Computed values

1. monoclinic InAl₇N₈ [Cm, monoclinic], lead replacing aluminum, atomically ordered alloy, substitution at the 2a Wyckoff site, 4 neighbouring N atoms, average site–N distance 1.91 Å: DD-RSH-CAM (remark: a charge may not be stable; this method missed its lab check on levels) emission width at 300 K (hole capture at charge 0) 0.63 eV
2. amorphous In-Ga oxide (In:Ga = 3:1), 18 Ga atoms, defect-free, quenched sample 5: r2SCAN (remark: such values missed their lab check; a learned potential made the glass) mean size of the quadrupole coupling C_Q of ⁷¹Ga (over all) 14.5 MHz, mean size of the quadrupole coupling C_Q of ⁷¹Ga (over the 9 bonded to 4 O) 16.5 MHz, mean size of the quadrupole coupling C_Q of ⁷¹Ga (over the 7 bonded to 5 O) 12.7 MHz
3. AlH(CH₃)₂ on the Al-terminated (100) surface of NiAl: optB88-vdW//rev-vdW-DF2 (remark: the same calculation in rev-vdW-DF2 missed its lab check on binding energies; some starts fell apart, so it may be short-lived) harmonic free energy of adsorption at 10 Pa (200 °C) -0.79 eV, harmonic free energy of adsorption at 10 Pa (300 °C) -0.52 eV, harmonic free energy of adsorption at 10 Pa (400 °C) -0.25 eV
4. orthorhombic ZrSi₂ (zirconium disilicide) [Cmcm, orthorhombic], C49 structure, axes c < a < b, in tension along [100], other stresses relaxed: r2SCAN (remark: past the first instability in r2SCAN) lowest phonon frequency (over a small supercell's wavevectors without the translations, negative if imaginary, at 10% tensile strain) -1.42 THz, lowest phonon frequency (over a small supercell's wavevectors without the translations, negative if imaginary, at 12.5% tensile strain) -3.73 THz, lowest phonon frequency (over a small supercell's wavevectors without the translations, negative if imaginary, at 20% tensile strain) -6.95 THz
5. monoclinic hafnium oxide, complex formed by a copper interstitial and indium replacing hafnium, q = 0: r2SCAN (remark: such values missed their lab check) initial-state O 1s binding-energy shift from the perfect crystal (one atom 3.0 Å from the defect's centre, the highest in value of 3 sorts there) 0.53 eV, initial-state O 1s binding-energy shift from the perfect crystal (one atom 3.2 Å from the defect's centre) -0.08 eV, initial-state O 1s binding-energy shift from the perfect crystal (one atom 3.5 Å from the defect's centre) 0.05 eV, initial-state O 1s binding-energy shift from the perfect crystal (one atom 5.4 Å from the defect's centre) 0.14 eV, initial-state O 1s binding-energy shift from the perfect crystal (one atom 5.7 Å from the defect's centre) 0.12 eV
6. F-43m InSb containing 4.5×10²⁰ cm⁻³ of Be_In defects (3.12% of In sites), neutral dopant repeated periodically, cell clamped at the dopant-free r2SCAN+rVV10 lattice, SO coupling ignored: HSE06 on r²SCAN geometries (remark: not checked against measurements) dopant scattering potential for holes (rms matrix element times cell volume, between states 0.48 Å⁻¹ apart and 0.25 eV from the band edge) 44 eV Å³
7. a bilayer of GaSe-type In2SSe (S-In-In-Se from the bottom) in AbbA BccB stacking, sites lettered from the bottom, anions in capitals: rev-vdW-DF2 with spin-orbit coupling (remark: not checked against measurements) valence band maximum relative to the vacuum above (at 0.19 of the way from Γ to K) -5.828 eV, share of the valence band maximum on layer 1 from the bottom 61 %, share of the valence band maximum on layer 2 from the bottom 39 %, conduction band minimum relative to the vacuum above (at Γ) -4.780 eV, share of the conduction band minimum on layer 1 from the bottom 34 %, share of the conduction band minimum on layer 2 from the bottom 66 %
8. anatase (titanium dioxide), cobalt replacing titanium, spin magnetic moments of 4 and 3 μB in charge states -1 and -2, respectively: HSE06 (remark: the host also self-traps holes; from an extrapolated curve; such barriers missed their lab check, and real ones can be far lower) classical capture barrier from the configuration-coordinate curves (hole capture at charge -2) 0.59 eV
9. the gas-phase dissociative electron attachment e⁻ + Co(CO)(NO)(py) → Co(NO)(py)⁻ (rearranged) + CO, py: pyridine: PBE0-D3(BJ)//ωB97X-D3(BJ) (remark: not checked against measurements) thermochemical threshold energy at 0 K 0.67 eV
10. ZrO₂(001) (monoclinic, clean surface), ordered monolayer of the alcohol C4H10O (R-OH → RO* + H*, R = butyl, H* on a surface anion), molecular coverage 3.73 nm⁻², 1 per periodic cell: rev-vdW-DF2 (remark: this kind of calculation missed its lab check; such tilts were far too large) tilt of the tails from the surface normal 63 degrees
11. amorphous In-Ga oxide (In:Ga = 1:5), Ga atom (bonded to 4 O; 3.14 Å from the defect) at an O vacancy (charge +2; the missing O was bonded to 4 Ga; nearest metals Ga at 2.2 Å, Ga at 2.3 Å, Ga at 3.1 Å, Ga at 3.1 Å and Ga at 3.1 Å): r2SCAN (remark: such values missed their lab check; a learned potential made the glass; includes a lasting rearrangement of the glass) quadrupole coupling C_Q of ⁷¹Ga 31.0 MHz, field-gradient asymmetry η 0.54
12. tetragonal MoSi₂ (molybdenum disilicide) [I4/mmm, tetragonal], one B atom captured by the Si monovacancy, B adjacent to 5 Si and 5 Mo: r2SCAN shortest B-Si distance 2.38 Å, shortest B-Mo distance 2.51 Å, distance of B from the nearest ideal Si site (a vacated one) 0.14 Å
13. aqueous etch step in which water breaks the Ge-O bond of Ge(OH)₃-OSiH₃ (cluster model for SiGe oxide), extra explicit H2O: 2, medium: pure water, mechanism: associative: PBE0-D3(BJ)/SMD//B3LYP-D4 (remark: this method missed its lab check) Gibbs energy of the reactant complex relative to the separated reactants (25 °C) 12.5 kJ/mol, Gibbs energy of the first intermediate relative to the separated reactants (adduct, 25 °C) 29.6 kJ/mol, Gibbs energy of the second intermediate relative to the separated reactants (adduct, 25 °C) 56.2 kJ/mol, Gibbs energy of the third transition state relative to the separated reactants (2 H transfers, 25 °C) 57.1 kJ/mol, Gibbs energy of the third intermediate relative to the separated reactants (adduct, 25 °C) 45.5 kJ/mol, Gibbs energy of the product complex relative to the separated reactants (25 °C) 18.5 kJ/mol
14. a-Al₂SiO₅, reaction Si-O + H2 → Si-H + H-O of one molecule with one Si-O bond, attack on the Si of one SiO4 unit, at a 1.61 Å bond selected for a low-lying product, leaving O shared by 1 Si and 1 Al at an angle of 113°: PBE0-D3(BJ) on r²SCAN+rVV10 geometries (remark: a learned potential made the glass; the highest of 2 saddles) computed gap of the cell at Γ (at the transition state) 6.66 eV
15. alpha-quartz SiO2 [P3221], C on O's site next to P on Si's site, in its lowest form at each charge: DD-r²SCAN (remark: the supercell may bias an open shell's anisotropy; not checked against measurements) lowest principal value of the elastic dipole (positive if it expands the crystal) (charge +1, Fermi level at the valence band top) -2.6 eV, middle principal value of the elastic dipole (positive if it expands the crystal) (charge +1, Fermi level at the valence band top) -1.4 eV, highest principal value of the elastic dipole (positive if it expands the crystal) (charge +1, Fermi level at the valence band top) 3.9 eV
16. zinc-blende GaAs [F-43m], Sn on Ga's site next to a vacancy of Ga, charge 0, spin 1, about Cs symmetry, nucleus: Sn with 4 As at 2.58 to 2.61 Å, part of the defect, 5.93 Å from the atom with the most spin: DD-PBE0 on HSE06 geometries (remark: probably depends on the cell's size) net spin on the atom (in its Voronoi cell) 0.008 electrons
17. SiH₂SiH₂* dissociation to 2 SiH₂* on the Si termination of Mo₃Si(110), precovered with 5.9 O per nm², 1.35 nm² surface supercell: r²SCAN+rVV10//rev-vdW-DF2 (remark: not checked against measurements; an adsorbate has partly split; the layer rearranges into a higher form than its reference, and a lower one may exist) reaction energy (each species adsorbed separately) -0.28 eV
18. cubic GaSb (gallium antimonide) [F-43m, cubic], oxygen on the antimony sublattice at the Sb-core 30° Shockley partial dislocation, Burgers vector 1/6⟨112⟩, line along ⟨110⟩, glide plane (111), core structure: glide set, with its core atoms paired along the line, one defect per 17.3 Å of line: HSE06 on r²SCAN geometries (remark: the same calculation in r2SCAN missed its lab check in Si; includes the potential of a charged line, which depends on the cell; an electronic state is unsure) binding energy to the dislocation (positive if they attract, Fermi level 0.1 eV above the valence band) 0.92 eV, binding energy to the dislocation (positive if they attract, Fermi level 0.65 eV above the valence band) 1.49 eV
19. defect complex of N_O and H near the interface of amorphous HfO₂ on amorphous In₂O₃, 2.3 Å deep in a-In₂O₃, measured from interface 1: HISS (remark: one site in one model; includes a wider rearrangement of the stack; the passivant doesn't stay bonded at the defect; not checked against measurements) binding energy (positive if bound) relative to a free H atom (charge +4 before and after) 2.74 eV, binding energy (positive if bound) relative to a free H atom (charge +3 before and after) 3.78 eV
20. clean ZrN(100) surface, ordered monolayer of the amine C12H27N (R-NH2 → RNH2*, R = dodecyl), molecular coverage 4.77 nm⁻², 1 per periodic cell: rev-vdW-DF2 (remark: this kind of calculation missed its lab check; such tilts were far too large) tilt of the tails from the surface normal 28 degrees
21. clean TiN(100), O atom (in C5O5W; bonded to C) of the adsorbed product of the step W(CO)6 → W(CO)5* + CO*, surface coverage 0.86 nm⁻²: r²SCAN+rVV10 (remark: the program warned about the relaxation's electronic state; the product may have lower forms) bond length O-C 1.15 Å, height above the adsorbate-free surface's top heavy atom 6.4 Å
22. the reaction CH3OH* → CH3O* + H* on Rh(111) precovered with 1.9 (Cp) per nm², 1.57 nm² cell: RPBE//rev-vdW-DF2 (remark: it binds differently on the clean surface; the clean surface's cell may differ in width) energy of the transition state less that on the clean surface, both relative to the gas 0.04 eV
23. Cl in place of Si at the coincident-lattice interface between the Si-terminated (111) face of NiSi₂ and the O-terminated (0001) face of α-quartz SiO₂, Γ = 1/0.88 atoms/nm², 7:4 interface supercell, twisted by 19.1°, SiO₂ lattice strained 2.4% and 2.4%: r2SCAN (remark: not checked against measurements; an idealized interface, with no sites tried inside the SiO2; the partner has distorted; the solute relaxes over 1 Å off that site) segregation energy from a substitutional site in bulk NiSi2 (negative if bound) (most stable site) -3.28 eV
24. wurtzite ZnO with silicon substituted on 4.17% of cation sites and a compensating cation-vacancy concentration of 4.17% of cation sites, fully relaxed, one Zn₄₄Si₂O₄₈ SQS, lowest unconstrained polarization switching pathway found for 48 f.u.: HSE06 on r²SCAN+rVV10 geometries (remark: not checked against measurements) switching barrier 29.5 meV per formula unit